We ran DFT-r2SCAN on the (1 1 0) face of Mo<sub>2</sub>WNb in F-43m (4.5 Å film) and found that its mean nearest-neighbor separation is 2.586 Å, its film thickness t from the outermost nuclear positions is 2.386 Å and its shortest nearest-neighbor distance is 2.549 Å. When the (1 1 0) face of Al<sub>4</sub>Ru<sub>5</sub>Nb in P4/mmm (4.3 Å film) is calculated with DFT-r2SCAN, the mean nearest-neighbor separation is 2.553 Å, the film thickness t from the outermost nuclear positions is 2.351 Å and the shortest nearest-neighbor distance is 2.532 Å. When the (100) surface of LuPd2Si in Pnma (10.7 Å film) is calculated with DFT-r2SCAN, the mean nearest-neighbor separation is 2.542 Å, the film thickness t from the outermost nuclear positions is 9.387 Å and the shortest nearest-neighbor distance is 2.398 Å. We ran DFT-PBEsol on a film with its surfaces parallel to the (010) planes of Pt<sub>2</sub>TaSi<sub>3</sub> (about 9 Å thick (on the ordered crystal's own axes), with Hf for the outermost Ta) and found that its mean nearest-neighbor separation is 2.439 Å, its separation of the outermost nuclei along the surface normal is 7.967 Å and its minimum distance d<sub>min</sub> from a substitution site to any atom in the rest of the slab is 2.625 Å.